Simulation summary

According to rev-vdW-DF2, Ti$_{2}$NbGe$_{2}$ (space group #127) (remark: doubtful: it includes the strain energy of another functional's geometry) has a formation energy from the elements of -0.57 eV per atom.